Calculated properties

Q: What does r²SCAN give for As-site-doped AlAs (F-43m) with 6.8×10²⁰ Si atoms per cm³ (3.12% of that sublattice) (ordered neutral dopants, r2SCAN lattice parameters of the pristine host, site symmetry -43m) (remark: not checked against measurements)?
A: The mean NN distance d_NN of Si is 2.425 Å, the Si offset from the regular lattice position is 0.00 Å and the avg. NN bond length of the replaced host atom (undoped) is 2.459 Å.

Task: estimate the r²SCAN result for α-Ga2O3 (R-3c) with a 6.25% Si fraction on the Ga sublattice (2.6×10²¹ cm⁻³) (periodic array of neutral dopants, at the undoped r2SCAN lattice, site symmetry 3) (remark: not checked against measurements).
Answer: mean NN distance d_NN of Si 1.827 Å, shortest bond length around Si 1.765 Å, max. Si NN distance 1.890 Å, Si offset from the regular lattice position 0.11 Å and avg. NN bond length of the replaced host atom (undoped) 1.999 Å